DFT results

At the DFT (r2SCAN) level, LiPd3H4 (Pm-3m, No. 221) shows a Wulff shape elongation of 1, a Wulff shape flatness of 1 and a Wulff-shape surface energy Σγ_hkl A_hkl/ΣA_hkl of 0.74 J/m2.